Computed values

LAK on r2SCAN geometries run on amorphous form of InGaZnO4, O atom (bonded to 2 Ga and 1 Zn at 1.83 to 1.96 Å), non-defective cell, melt-quench realization 8 (remark: such values missed their lab check; a learned potential made the glass) finished: quadrupole coupling C_Q of ¹⁷O = 4.26 MHz
scalar-relativistic r2SCAN run on isolated system of one neutral carbon atom and one neutral chlorine atom, lowest electronic state located, positive if the negative end points away from Cl finished: dipole moment (0.8 Å apart) = 2.56 D, dipole moment (0.9 Å apart) = 2.72 D, dipole moment (1 Å apart) = 2.90 D, dipole moment (1.1 Å apart) = 3.02 D, dipole moment (1.2 Å apart) = 3.02 D, dipole moment (1.3 Å apart) = 2.88 D
a mean-field microkinetic model on optB88-vdW//rev-vdW-DF2 (worse than guessing on published processes) run on thermal ALD of NiSi on Ni/Si-terminated NiSi(111) from NiCp2, then SiH4, then H2, doses: 10 Pa for 2 s then 100 Pa for 10 s then 100 Pa for 10 s, with 5 s purges (remark: this model missed its lab check; the model has no sink for the precursor's carbon, so any that stays limits growth; no growth of NiSi, with solid SiC favoured; that may be false, as this functional puts deposition too far uphill) finished: net Ni growth per cycle (300 °C) = 0.00 atoms/nm², net Si growth per cycle (300 °C) = 0.00 atoms/nm², net Ni growth per cycle (400 °C) = 0.010 atoms/nm², net Si growth per cycle (400 °C) = 0.021 atoms/nm²
DFT-HSE06 run on missing O atom near the interface of amorphous Al2O3 with amorphous In3GaZn2O8, 3-coordinated site (all Al) in amorphous Al2O3, 4.2 Å away from interface 2 (remark: one site in one model; one charge is only metastable; not converged with the cell's size; an unsure charge correction; a lower structure may be missing; this method missed its lab check) finished: transition level above valence band of amorphous Al2O3 (+2/0) = 4.13 eV, transition level below conduction band of amorphous Al2O3 (+2/0) = 1.31 eV
r2SCAN ΔSCF on r2SCAN+rVV10 geometries run on amorphous Al2O3 with 7.2 OH per nm², surface O atom (bonded to 3 Al; 3.3 Å below the adsorbate-free surface's top heavy atom) beside intact adsorbed CF2, coverage 0.90 per nm² (remark: its lab check passed, but had no case like this; one small patch, and a learned potential made the glass; the surface is metastable, as it has a lower form; at best metastable, as a reacted form is lower; a bond of the surface opens) finished: core-level O 1s binding energy (from the vacuum level of the adsorbate-free surface, calibrated to one measured line) = 536.96 eV, core-level O 1s binding-energy shift (relative to the substrate's own line) = 0.93 eV, initial-state part of the O 1s shift (relative to the substrate's own line) = 0.91 eV, final-state (screening) part of the O 1s shift (relative to the substrate's own line) = 0.02 eV
optB88-vdW//r2SCAN+rVV10 run on amorphous SiO2 with 4.1 OH per nm², reaction O-H* + HfCp2Cl2 → O-Hf(C5H5)Cl2* + CpH (HfCp2Cl2 = dichlorobis(cyclopentadienyl)hafnium) at a full inhibitor layer of acetic acid (bound by AcOH + OH* → C2H3O2* + H2O; 3.4 per nm²), less one molecule per cell,, 1.45 nm² cell (remark: not checked against measurements; one patch of a glass that a learned potential made; the slab has a lower form) finished: transition-state energy (relative to the separated reactants) = 0.50 eV, activation barrier (from the adsorbed state) = 1.71 eV, shift of the transition-state energy by the inhibitor (inhibited less uninhibited surface, each at its best site) = 0.59 eV, reaction energy (from the separated reactants to the adsorbed products) = -0.94 eV, reaction energy (from the separated reactants to the separated products) = -0.41 eV
HSE06 on r2SCAN+rVV10 geometries run on anatase TiO2 with 1 Zr for Ti in 8 formula units, stress-free, space group P-42m (remark: not checked against measurements) finished: calculated band gap = 3.68 eV
PW6B95-D3(BJ)//ωB97X-D3(BJ) run on gas-phase reaction HfCl4 + Si(NH2)4 → Hf(NHSi(NH2)3)Cl3 + HCl, second reactant: a molecular model of an amino group; surface modeled: silicon nitride (remark: not checked against measurements; the saddle lies below the separated products; another of the model's groups binds in the highest saddle, which may lie too low) finished: activation enthalpy at 298 K (from separated reactants, singlet path) = -16.3 kJ/mol
r2SCAN+rVV10 run on lone titanium adatom on suspended monolayer 1H-MoSe2 with one oxygen dopant replacing an Se atom of the upper face (remark: not checked against measurements; assumes that the spin changes freely) finished: barrier to pass through the sheet from its deepest site = 1.68 eV
PBEsol + Boltzmann transport with a constant relaxation time run on B2 HfOs, crystal structure from r2SCAN (remark: the same calculation in r2SCAN missed its lab check on Hall coefficients for a constant mean free path) finished: ordinary weak-field Hall coefficient at 295 K (negative if electron-like) = 5.95 ×10⁻¹⁰ m³/C
DFT-r2SCAN run on P-doped Σ11 (113)[1-10] symmetric tilt grain boundary in fcc Cu, energetically preferred interstitial position, 0.85 nm² of boundary area per solute atom (remark: this method missed its lab check) finished: segregation energy from a substitutional site in bulk Cu (negative if bound) = 0.42 eV
r2SCAN-D4//ωB97X-D3(BJ) run on gas-phase dissociative ionization e⁻ + RuMe(CO)2 → Ru(CO)2⁺ + CH3 + 2 e⁻ (remark: not checked against measurements) finished: thermochemical threshold energy at 0 K = 9.74 eV
rev-vdW-DF2 run on Ti(C2H5)Br3 adsorbed at the Al-terminated γ-TiAl(110) surface finished: net Bader charge on the adsorbate = -1.65 e, work function change on adsorption (one adsorbate per 1.37 nm²) = 0.18 eV, highest harmonic wavenumber of the adsorbate = 3003 cm-1
PBEsol + Boltzmann transport with a constant relaxation time run on FeAl6 (space group Cmcm, orthorhombic), structure optimized with r2SCAN, axes chosen so that c > a > b (remark: the same calculation in r2SCAN missed its lab check on Hall coefficients for a constant mean free path; a component's sign depends on the scattering that is assumed; so anisotropic that a polycrystal's value can lie far from the mean) finished: ordinary weak-field Hall coefficient at 295 K (negative if electron-like) (field along a) = -0.302 ×10⁻¹⁰ m³/C, ordinary weak-field Hall coefficient at 295 K (negative if electron-like) (field along b) = 4.25 ×10⁻¹⁰ m³/C, ordinary weak-field Hall coefficient at 295 K (negative if electron-like) (field along c) = 21.1 ×10⁻¹⁰ m³/C, ordinary weak-field Hall coefficient at 295 K (negative if electron-like) (averaged over directions) = 8.35 ×10⁻¹⁰ m³/C
detailed balance with unit sticking on optB88-vdW//rev-vdW-DF2 run on Zn(C2H5)(acac) adsorbed on Ru(0001), acac: acetylacetonate (remark: the same calculation in rev-vdW-DF2 missed its lab check on binding energies) finished: log10 of the desorption rate constant in s⁻¹ (200 °C) = -6.8, log10 of the desorption rate constant in s⁻¹ (300 °C) = -2.1, log10 of the desorption rate constant in s⁻¹ (400 °C) = 1.2
DD-r2SCAN run on zinc-blende aluminum arsenide, pair made of a vacancy on the arsenic sublattice and substitutional carbon on the arsenic site, ground-state configuration in each charge state (remark: not checked against measurements) finished: lowest principal value of the elastic dipole (positive if it expands the crystal) (charge 0) = -22.9 eV, middle principal value of the elastic dipole (positive if it expands the crystal) (charge 0) = -22.3 eV, highest principal value of the elastic dipole (positive if it expands the crystal) (charge 0) = -12.6 eV